Cd(BH4)2 (I41/acd) / HSE06 hybrid DFT / calculated band gap: 5.55 eV
LaIn$_{2}$I$_{5}$ (Amm2) / a calculation of effective masses (r²SCAN on HSE06+D3's structure, without spin-orbit coupling) / hole mass in the lightest direction: 0.28 mₑ / density-of-states mass of the holes: 1.45 mₑ / holes' distance to the next band at their edge: 0.17 eV / holes' least distance to the next band, among the states near their edge: 0.01 eV / distance from the holes' edge to the other spin's: 0.00 eV
Cs$_{2}$CuTiCl$_{6}$ (I4/mmm) / HSE06 hybrid DFT / largest atomic moment: 0.83 μB / magnetisation: 0.04 T / lead of parallel spins over the best other order: 0.0 meV per magnetic atom
Lu$_{4}$PbC$_{2}$Sb (P6$_{3}$/mmc) / r²SCAN+rVV10 / difference between the highest and the lowest plasma frequency: 5.25 eV
SrGa2Te4 (I-4) / HSE06 hybrid DFT / energy of formation: -0.84 eV per atom
Co$_{3}$Ge$_{2}$Si (P6/mmm) / r²SCAN+rVV10 / volume: 13.0 Å³ per atom
ZrTa$_{5}$C$_{3}$ (P31m) / r²SCAN, from the optical spectrum / plasma energy of the free electrons: 3.13 eV
Ca$_{6}$SiN$_{2}$Se (Cmmm) / HSE06 hybrid DFT / net moment: 0.00 μB per atom